{"compound": "diberyllium carbide", "space_group": "Fm-3m", "method": "DFT (PBEsol)", "frequency of the lowest Γ-point optical mode (negative values denote imaginary frequencies) [cm⁻¹]": 652.8, "average electronic part of the relative permittivity": 7.003, "orientationally averaged refractive index in the long-wavelength limit": 2.646, "Δn (ne − no)": 0.000, "experiment": "refractive index = 2.635"}